A neutral Hf vacancy (VHf) (site 2 of 2) in Hf3ZrO8 [I-42m] (24-atom cell) was studied in PBE, where its cell spin magnetic moment equals 4 μ_B and its largest single-site spin moment (m_max) equals 0.399 μ_B.

Within PBE+D3(BJ), Sb at the Se position (SbSe) in In2SeS [P-6m2] (25% Sb) (remark: doubtful) is found to have a cell spin magnetic moment of 0.306 μ_B and a largest single-site spin moment (m_max) of 0.103 μ_B.

Within LDA, B at the C position (BC) (site 2 of 7) in SnSi6C7 [R3m] (4.76% B) (remark: doubtful) is found to have a cell spin magnetic moment of 0.118 μ_B and a largest single-site spin moment (m_max) of 0.024 μ_B.

A neutral Mg vacancy (VMg) (site 1 of 3) in Mg6CdZnO8 [P4/mmm] (32-atom cell) was studied in PW91 (remark: doubtful: the moment doesn't fit the electron count, so bands are partly filled on this k-mesh), where its cell spin magnetic moment equals 1.46 μ_B and its largest single-site spin moment (m_max) equals 0.143 μ_B.